1. chalcopyrite As<sub>2</sub>SiZn (I-42d): r2SCAN+rVV10 computed minimum direct band gap 1.36 eV [experiment: smallest direct gap = 2.13 eV (chalcopyrite, 300 K, A transition, pseudodirect material)]
2. Ag<sub>2</sub>GeHgS<sub>3</sub>Te (P1): r2SCAN+rVV10 (remark: with spin-orbit coupling) E<sub>compound</sub> − E<sub>competing</sub> phases 41 meV/atom
3. Ba<sub>10</sub>O<sub>3</sub>Sb<sub>4</sub> (I4/mmm): r²SCAN theoretical density 5.54 g cm⁻³, E<sub>compound</sub> − E<sub>competing</sub> phases 37 meV/atom, E<sub>coh</sub> 4.07 eV per atom, electronic density of states at the Fermi level N(E<sub>F</sub>) 0.42 per eV per atom
4. YMgNi4 (F-43m): r²SCAN theoretical density 6.92 g cm⁻³, E<sub>compound</sub> − E<sub>competing</sub> phases -42 meV/atom, E<sub>coh</sub> 4.40 eV per atom, electronic density of states at the Fermi level N(E<sub>F</sub>) 0.56 per eV per atom
5. BaMnO<sub>6</sub>Te (P312): HSE06, on the structure from r2SCAN ion-clamped dielectric constant 3.80
6. STeTi (P3m1): r2SCAN+rVV10 theoretical density 4.90 g cm⁻³, E<sub>compound</sub> − E<sub>competing</sub> phases 15 meV/atom, E<sub>coh</sub> 4.69 eV per atom, electronic density of states at the Fermi level N(E<sub>F</sub>) 0.33 per eV per atom
7. CuAsTe (Pnma): r2SCAN+rVV10 transport spin polarisation P<sub>t</sub> (negative for minority spin) 0.00 %, root-mean-square band velocity at E<sub>F</sub> 4.00 10⁵ m/s, minimum plasma frequency over all directions 1.75 eV, ρλ 64.0 10⁻¹⁶ Ω m², best-axis ρλ product 59.2 10⁻¹⁶ Ω m², ρλ along the worst axis 69.2 10⁻¹⁶ Ω m²
8. SeTeW (P-3m1): r2SCAN+rVV10 lattice thermal conductivity along the most conductive direction at room temperature (BTE, r2SCAN) 32.11 W m⁻¹ K⁻¹
9. Zr<sub>4</sub>CuP (zirconium copper phosphide) (P4/mcc): r²SCAN net magnetization 0.00 μB/atom
10. Al<sub>2</sub>AsSb (I-42d), temperature: 300: HSE06+D3 lattice thermal cond. κ<sub>latt</sub> ∥ c (T = 300 K, HSE06, Boltzmann eq.) 40.00 W m⁻¹ K⁻¹
11. Na3OBr (Pm-3m): r²SCAN lattice thermal conductivity along the most conductive direction at room temperature (BTE, r2SCAN) 2.09 W m⁻¹ K⁻¹
12. LaHfRh (P4/nmm): r²SCAN E<sub>form</sub> -0.65 eV per atom
13. Th2Se5 (Pbcn): Boltzmann equation in r2SCAN+rVV10 fractional contribution of intermode tunnelling to κ<sub>ph</sub> at room temperature from the phonon Boltzmann equation in r2SCAN 17.39 %, κ<sub>L</sub>,max/κ<sub>L</sub>,min at room temperature (r2SCAN, BTE) 1.27, lattice thermal conductivity along the least conductive direction at room temperature (BTE, r2SCAN) 1.35 W m⁻¹ K⁻¹, r2SCAN BTE mode-averaged phonon linewidth normalized by frequency at room temperature 2.17 %, κ<sub>l</sub>,avg (300 K, phonon BTE, r2SCAN) 1.57 W m⁻¹ K⁻¹
14. O<sub>4</sub>Sb<sub>2</sub>Zn (P4<sub>2</sub>/mbc): AMSET without the carriers' screening of phonons (r2SCAN's bands fitted to HSE06's, with spin-orbit coupling) μ<sub>n</sub> at 900 K from AMSET 1 cm²/Vs, (S²σ)_max (n-type, T = 900 K, AMSET) 4.6 μW/(cm K²), Seebeck coefficient calculated with AMSET at 900 K and an electron concentration of 10¹⁹ cm⁻³ -539 μV/K, zT_max (n-type, 900 K, assumed κ<sub>lat</sub>) 0.33, AMSET electron mobility along the second-best axis at 900 K 0.0 cm²/Vs, polar optical phonon scattering rate of electrons in the pure crystal at 900 K 732.9 per ps
15. Li6ZnGe2 (C2/m): r²SCAN theoretical density 2.80 g cm⁻³, E<sub>compound</sub> − E<sub>competing</sub> phases 34 meV/atom, E<sub>coh</sub> 2.42 eV per atom, electronic density of states at the Fermi level N(E<sub>F</sub>) 0.17 per eV per atom
16. Mg<sub>3</sub>InN (magnesium indium nitride) (Pm-3m): r²SCAN minimum over directions of the phonon-limited resistivity ρ at room temperature (r2SCAN, with SOC correction if any) 11.94 μΩ cm